Computed values

Within DFT-PBEsol, Hf3Y2La2 (Amm2, No. 38) is found to have a formation energy of 0.15 eV/atom. Within optB88-vdW, an In_Al center in AlV3 (Pm-3n, No. 223) (1 out of 8) (remark: doubtful: it includes the strain energy of another functional's geometry) is found to have a substitution energy of 1.00 eV.